Sn8PbSi (tin lead silicide) (I-4, No. 82); MS-B86bl; DOS within ~0.2 eV of E_F: 0.053 states/eV per atom
YHfZr2N (yttrium hafnium zirconium nitride) (P4/mmm, No. 123); HSEsol+SOC; DOS within ~0.2 eV of E_F: 0.778 states/eV per atom